DFT results

We ran DFT-r2SCAN on the (111) surface plane of L21 Co2FeGa (Co-terminated, with Fe beneath and, on the other side, Ga-terminated, with Co beneath) and found that its mean surface energy is 2.68 J/m² and its mean tensile surface stress averaged over directions is 1.8 N/m. When the (10-12) surface plane of SmAuGe in No. 186 (Au-terminated, with Ge and 2 Sm beneath and, on the other side, Ge-terminated, with Au and 2 Sm beneath) is calculated with DFT-r2SCAN, the mean surface energy is 1.10 J/m² and the mean tensile surface stress averaged over directions is 0.9 N/m. We ran DFT-r2SCAN on the (100) surface of LaY4In5 in P4/mmm (ending in LaY4 over 5 In and, on the other side, ending in 5 In over LaY4) and found that its mean surface energy is 1.21 J/m² and its mean tensile surface stress averaged over directions is 0.9 N/m. When the (110) surface plane of Sn3BiAs4 in No. 65 (terminated by 2 As, with 2 Sn beneath and, on the other side, SnBi-terminated, with 2 As beneath) is calculated with r2SCAN+rVV10, the mean surface energy is 0.64 J/m² and the mean tensile surface stress averaged over directions is 1.8 N/m. When the (100) surface plane of Sr2Ni4InSb3 in No. 115 (SrNi2InSb-terminated, with SrNi2Sb2 beneath and, on the other side, SrNi2Sb2-terminated, with SrNi2InSb beneath) is calculated with DFT-r2SCAN, the mean surface energy is 0.86 J/m² and the mean tensile surface stress averaged over directions is 1.7 N/m. When the (11-20) surface plane of Ni3(O2)4 in No. 148 (terminated by NiO2 (out of Ni2O2), with O beneath and, on the other side, O-terminated, with Ni (out of Ni2O2) and O beneath) is calculated with DFT-r2SCAN, the mean surface energy is 1.24 J/m² and the mean tensile surface stress averaged over directions is 0.8 N/m. When the (001) surface plane of V3Ir2Pt in No. 123 (V-terminated, with Ir, V and Ir beneath and, on the other side, Pt-terminated, with V beneath) is calculated with DFT-r2SCAN, the mean surface energy is 2.68 J/m² and the mean tensile surface stress averaged over directions is 0.2 N/m. We ran DFT-r2SCAN on the (110) surface of CuSi2P3 in Cc (ending in P over Si and P and, on the other side, ending in Cu over P and Cu) and found that its mean surface energy is 1.12 J/m² and its mean tensile surface stress averaged over directions is 1.4 N/m.